DFT-r2SCAN predicts that ordered ScIn0.5Ga0.5 in Pmma has a 3d-projected local density of states at the Fermi level per eV per scandium atom of 0.61, a 5s-projected local density of states at the Fermi level per eV per indium atom of 0.015, a 5p-projected local density of states at the Fermi level per eV per indium atom of 0.10, a 4s-projected local density of states at the Fermi level per eV per gallium atom of 0.032 and a 4p-projected local density of states at the Fermi level per eV per gallium atom of 0.12.
DFT-r2SCAN predicts that Ti3Ir4Zn in Pmma has an enthalpy of formation of -0.82 eV per atom.
DFT-r2SCAN gives SrNiPdBi2 in P21/m a mean Bader atomic volume of strontium of 19.9 Å³, a mean Bader atomic volume of nickel of 17.5 Å³, a mean Bader atomic volume of palladium of 22.8 Å³ and a mean Bader atomic volume of bismuth of 29.6 Å³.
DFT-HSE06 predicts that Li4Y3NpSe8 in R-3m has a calculated bandgap energy of 1.80 eV.